the reaction Ti(NH3)CpCl3* → Ti(HCl)(NH2)CpCl2* on N/Ti-terminated TiN(100); optB88-vdW//rev-vdW-DF2 (remark: this method puts whole depositions too far uphill); reaction energy (each species adsorbed separately): 1.19 eV
pristine NiSi(010) in the Pnma setting with b as the smallest lattice parameter, C atom (in C5CrO5; bonded to O and Cr, and to Ni of the surface) of reacted Cr(CO)6 (split into C5CrO5 (on Ni and Si) and CO (on Ni)), 0.89 nm⁻² coverage; RPBE ΔSCF on r2SCAN+rVV10 geometries (remark: its lab check passed, but had no case like this; the thin slab distorts; the surface is metastable, as it has a lower form; other products may be lower); core-level C 1s binding energy (from the Fermi level, calibrated to one measured line): 285.74 eV
rutile TiO2, (001) film strained 50% of the way to the lattice of MoO2, space group I-4, the ideal rutile cell's axes a ≤ b; DFT-LDA (remark: not checked against measurements); lattice constant a: 4.683 Å; lattice constant b: 4.683 Å; lattice constant c: 2.875 Å; volume per formula unit: 31.53 Å³
Ru in P63/mmc, silver impurity atom on the (0001) facet, unreconstructed vicinal (01-19), close-packed A step (square microfacet), alternating A/B steps, avg. terrace width 10.5 Å, substitution site: top-layer Ru at mid-terrace, 1 Ag/8.1 Å of step; GGA-PBEsol (remark: converged only to about 0.04 eV); change in the work function from the clean surface's: 0.00 eV
AlN, oxygen at an interstitial site, charge -1, spin 1/2, about Cs symmetry, nucleus: N with 4 Al at 1.84 to 1.96 Å, 2.41 Å from the atom with the most spin; HSE (remark: this charge is never the stable one); isotropic ¹⁴N hyperfine coupling a: 24.3 MHz; axial ¹⁴N hyperfine coupling b (A∥ = a + 2b): 5.72 MHz; quadrupole coupling eQVzz/h of ¹⁴N: 0.49 MHz; field-gradient asymmetry η: 0.46; net spin on the atom (in its Voronoi cell): 0.108 electrons; net s spin on the atom (in its PAW sphere): 0.009 electrons
W in place of Hf at the 180° domain wall on (010) in polar orthorhombic (Pca21) Hf0.5Zr0.5O2, with the tetragonal pattern kept and the polar layers in register, cations ordered in planes that alternate along c, charge +2, defect at (0, 0, 0) of the non-polar parent's cell, one defect per 53 Å² of wall; r2SCAN+rVV10; shortest bond of W (at its best place at the wall): 1.83 Å; Bader charge of W (at its best place at the wall): 3.16 e; shortest bond of W (in its preferred domain): 1.82 Å; Bader charge of W (in its preferred domain): 3.15 e
SiGe (F-43m) with Tl on 6.25% of the Ge sites (1.5×10²¹ cm⁻³), ordered alloy, periodic array of neutral dopants, at the undoped r2SCAN lattice, site symmetry -43m; r²SCAN (remark: not checked against measurements); mean nearest-neighbor distance of Tl: 2.533 Å; displacement of Tl from the lattice site: 0.00 Å; mean nearest-neighbor distance of the replaced atom in the undoped host: 2.402 Å
OH-terminated amorphous SiO2 (4.1 OH nm⁻²), (1,3-cyclohexadiene)(p-cymene)ruthenium adsorbed on a full inhibitor layer of acetic acid (bound by AcOH + OH* → C2H3O2* + H2O; 3.4 per nm²), less one molecule per cell,, 1.45 nm² periodic slab model; transition-state theory on HSE06-D3(BJ)//r2SCAN+rVV10 (remark: not checked against measurements; one patch of a glass that a learned potential made; the slab has a lower form; with estimated vibrations); Arrhenius activation energy of molecular desorption (250 °C): 0.88 eV; log10 of the rate constant of molecular desorption in s⁻¹ (150 °C): 8.5; log10 of the rate constant of molecular desorption in s⁻¹ (250 °C): 10.5; log10 of the rate constant of molecular desorption in s⁻¹ (350 °C): 11.8
TaBr5 adsorbed on Al-terminated Al3Ta(110); RPBE//rev-vdW-DF2 (remark: the same calculation in rev-vdW-DF2 missed its lab check on binding energies); harmonic free energy of adsorption at 10 Pa (200 °C): 0.46 eV; harmonic free energy of adsorption at 10 Pa (300 °C): 0.73 eV; harmonic free energy of adsorption at 10 Pa (400 °C): 1.00 eV
amorphous In-Ga-Zn oxide (In:Ga:Zn = 3:1:1), O atom (bonded to 3 In and 1 Ga at 1.87 to 2.51 Å), defect-free, quenched sample 2; HSE06 on r2SCAN geometries (remark: such values missed their lab check; a learned potential made the glass); quadrupole coupling C_Q of ¹⁷O: 3.40 MHz
In-Ga-Zn oxide (amorphous, 10:1:1 metal atomic ratio), In atom (bonded to 6 O; 3.66 Å from the defect) at an O vacancy (charge +2; the missing O was bonded to 2 In, 1 Ga and 1 Zn; nearest metals Zn at 1.9 Å, In at 2.3 Å, In at 2.5 Å, Ga at 2.5 Å and Ga at 3.6 Å); r²SCAN (remark: not checked against measurements; a learned potential made the glass; without the cell's charged background, about 0.2 eV higher per unit of positive charge; with the core hole its sign may differ); initial-state In 1s binding-energy shift (relative to its element's mean in the defect-free film): 0.00 eV; initial-state In 1s binding-energy shift (relative to the same atom without the defect): 0.06 eV
Si, germanium at a substitutional site, neutral charge state; r²SCAN; distance from Ge to Si (the 4 nearest Si): 2.39 Å; stretching force constant between Ge and Si (the 4 nearest Si): 7.6 eV/Å²
Heusler InPd2Y; RPBE + Boltzmann transport with electron-phonon scattering (remark: the same calculation in r2SCAN missed its lab check; the lattice has imaginary phonons at 295 K in one or more functionals); phonon-limited resistivity at 295 K: 21.2 μΩ cm; electron mean free path at 295 K, as ρλ over the phonon-limited resistivity: 5.06 nm
monoclinic HfO2, arsenic-for-hafnium substitution, charge +1, atom: O with 1 As at 1.81 Å and 2 Hf at 2.13 to 2.20 Å, 1.8 Å from the defect; PBEsol ΔSCF on r2SCAN geometries (remark: such values missed their lab check); core-level O 1s binding-energy shift (relative to the same site in the perfect crystal): 0.85 eV; core-level O 1s binding-energy shift (relative to the mean over O's sites in the perfect crystal): 0.62 eV
initially clean wurtzite ZnO(10-10) surface after adsorption of 1.5 HBr molecules per nm², in-plane supercell area: 1.34 nm2; r2SCAN+rVV10; number of broken back bonds in the cell: 0.0
gaseous TiH3Cl, name: chlorotrihydridotitanium; binary-encounter-Bethe (BEB) theory on Hartree-Fock orbitals with an ωB97M-V threshold (remark: not checked against measurements; Hartree-Fock's electronic state may differ from DFT's); total electron-impact ionization cross section at 100 eV: 7.68 Å²; total electron-impact ionization cross section at 200 eV: 6.01 Å²; total electron-impact ionization cross section at 500 eV: 3.50 Å²; total electron-impact ionization cross section at 1000 eV: 2.12 Å²
InGaZnO4 quenched into the amorphous state at 3 K ps⁻¹, O atom (bonded to 1 In, 2 Ga and 1 Zn; 3.60 Å from the defect) at interstitial H (charge -1; as H on metal; nearest metals Zn at 1.7 Å, In at 2.0 Å, Ga at 2.4 Å, Zn at 3.0 Å and Ga at 3.1 Å); LAK on r2SCAN geometries (remark: such values missed their lab check; a learned potential made the glass; usually not the lowest form at this charge); quadrupole coupling C_Q of ¹⁷O: 4.15 MHz
isolated In⁰–Hg⁰ atom pair, lowest state identified, spin-unrestricted SCF; scalar-relativistic LDA (remark: unlike r2SCAN's); net number of unpaired spins (0.6 Å apart): 3; net number of unpaired spins (1.2 Å apart): 1
ZrN in Fm-3m, (111)[11-2] shear loading, all other σ_ij = 0; r²SCAN; distance between the Zr-N neighbours that the load stretches most (at 0% shear strain): 2.293 Å; distance between the Zr-N neighbours that the load stretches most (at 1.4% shear strain): 2.299 Å; distance between the Zr-N neighbours that the load stretches most (at 3.5% shear strain): 2.310 Å; distance between the Zr-N neighbours that the load stretches most (at 7% shear strain): 2.329 Å; distance between the Zr-N neighbours that the load stretches most (at 10.5% shear strain): 2.350 Å; distance between the Zr-N neighbours that the load stretches most (at 14% shear strain): 2.374 Å
aqueous-phase ligand substitution step [PtCl4(OH)2]²⁻ + H⁺ + Cl⁻ ⇄ [PtCl5(OH)]²⁻ + H2O; PBE0-D3(BJ)/SMD//B3LYP-D4 with 12 explicit outer waters (remark: not checked against measurements, and ωB97M-V/SMD's mean absolute error on binding constants is 1.8 log units); log10 of the equilibrium constant at 25 °C: 2.8
Si-Ce co-doped m-ZrO2 (P21/c), 6.25 cat% Si and 6.25 cat% Ce, zero pressure, one Zr28Si2Ce2O64 SQS; r²SCAN (remark: not checked against measurements; the monoclinic phase is strongly distorted); mean optical permittivity: 4.84
Ir(111)-(2×2) with 0.25 ML of O in fcc sites, surface Ir atom (bonded to H and 9 Ir; 1.2 Å below the adsorbate-free surface's top heavy atom) beside the adsorbed product of the step Pt(MeCp)Me3 → C9H15Pt* + H* (Pt(MeCp)Me3 dissociates at a C-H bond of the ring's methyl), 0.98 nm⁻² coverage; r2SCAN+rVV10 (remark: the product may have lower forms); bond length Ir-H: 1.59 Å; shortest bond length Ir-Ir: 2.70 Å; longest bond length Ir-Ir: 2.74 Å
Ge(100)-(2×1)-H with singly H-terminated dimer atoms, reaction Ge-H* + AlMe2(OiPr) → Ge-AlMe(OiPr)* + CH4 (ligand exchange on a hydrogen-ended surface), 1.28 nm² simulation cell; rev-vdW-DF2//r2SCAN+rVV10 (remark: not checked against measurements); adsorption energy before reaction (negative if bound): -0.54 eV; reaction energy (from the separated reactants to the separated products): -1.03 eV; reaction energy (from the separated reactants to the adsorbed products, before desorption): -1.20 eV; desorption energy of the gaseous product: 0.16 eV
gaseous HfClBr3, name: tribromochlorohafnium; ωB97X-D3(BJ); zero-point energy: 0.100 eV; lowest harmonic wavenumber: 64 cm-1; highest harmonic wavenumber: 403 cm-1
gas-phase reaction TiCp2I2 → TiCp2I + I; ωB97M-V//PBE0-D3(BJ) (remark: unsure, as CCSD(T) disagrees); bond dissociation enthalpy at 298 K: 141.5 kJ/mol; Gibbs energy of reaction at 298 K and 1 bar: 97 kJ/mol; Gibbs energy of reaction at 500 K and 1 bar: 66 kJ/mol; Gibbs energy of reaction at 700 K and 1 bar: 36 kJ/mol
clean (111) facet of Cu, reaction CF3C2H4SH → C3H4F3S* + H* (by S-H scission), 0.88 nm² periodic slab, gas held at 10 Pa; transition-state theory on optB88-vdW//r2SCAN+rVV10 (remark: r2SCAN+rVV10 missed its lab check on sticking probabilities); Arrhenius activation energy of the reaction from the adsorbed state (250 °C): 0.41 eV; log10 of the rate constant of the reaction from the adsorbed state in s⁻¹ (250 °C): 9.0; log10 of the reverse rate constant in s⁻¹ (250 °C): 4.1; log10 of the reaction probability per collision (250 °C): -1.4
non-crystalline Ga2O3, O atom (bonded to 3 Ga; 3.35 Å from the defect) at an O vacancy holding one H (charge +1; as H on metal; the missing O was bonded to 3 Ga; nearest metals Ga at 1.7 Å, Ga at 1.8 Å, Ga at 2.4 Å, Ga at 3.0 Å and Ga at 3.1 Å); r²SCAN (remark: not checked against measurements; a learned potential made the glass; includes a lasting rearrangement of the glass; without the cell's charged background, about 0.2 eV higher per unit of positive charge; with the core hole its sign may differ); initial-state O 1s binding-energy shift (relative to its element's mean in the defect-free film): -0.77 eV; initial-state O 1s binding-energy shift (relative to the same atom without the defect): -0.40 eV
a-In-Ga-O (cation ratio In:Ga = 1:2), O atom (bonded to 2 In and 2 Ga; 3.89 Å from the defect) at interstitial H (charge -1; as a hydroxyl; nearest metals In at 2.6 Å, In at 2.7 Å, Ga at 2.9 Å, Ga at 3.0 Å and Ga at 3.2 Å); r²SCAN (remark: such values missed their lab check; a learned potential made the glass; metals trap two of the electrons, and in HSE06 such forms are almost never as stable as charge +1; includes a lasting rearrangement of the glass); quadrupole coupling C_Q of ¹⁷O: -2.72 MHz; field-gradient asymmetry η: 0.44
electron-impact fragmentation of CH2FBr gas into the cation CH2F⁺ and the atomic anion Br⁻; r2SCAN-D4//ωB97X-D3(BJ) (remark: not checked against measurements); thermochemical threshold energy at 0 K: 8.77 eV
hydrolysis of Ga(OH)2(H2O)–NHGa(OH)2(H2O) (a cluster mimicking GaN) at the Ga–N bond promoted by NH3(aq), explicit solvation by 3 extra waters, 1 molar etchant, hydrolytic mechanism; B3LYP-D4/C-PCM (remark: this method missed its lab check; the metal has fewer neighbors than in many solids, so may react far more easily than its film; the metal may hold too few waters; ωB97M-V's barriers on metals are below measured ones; forms with a further bridge, which can be much lower, were left out); Gibbs energy rise at 25 °C (between the two points that set ωB97M-V's barrier): 73.0 kJ/mol
H3O⁺-mediated acid hydrolysis of SiCl2(OH)-Cl at the silicon–chlorine bond in aqueous media, 1 M etchant, 3 more waters treated explicitly, associative channel; PBE0-D3(BJ)/SMD//B3LYP-D4 (remark: this method missed its lab check; the change with temperature is unreliable; probably too high, as the hydronium must stay beside the bond); log10 of the Eyring rate per bond in s⁻¹ (80 °C, 1 mol/L of etchant): 0.5; log10 of the Eyring rate per bond in s⁻¹ (160 °C, 1 mol/L of etchant): 0.9
cyclic fragment cyclo[C(CH2)CHCHCHCH] on the Si-terminated PtSi(011) slab (cell axes b < a < c); detailed balance with unit sticking on RPBE//rev-vdW-DF2 (remark: the same calculation in rev-vdW-DF2 missed its lab check on binding energies); log10 of the desorption rate constant in s⁻¹ (200 °C): 1.7; log10 of the desorption rate constant in s⁻¹ (300 °C): 4.6; log10 of the desorption rate constant in s⁻¹ (400 °C): 6.6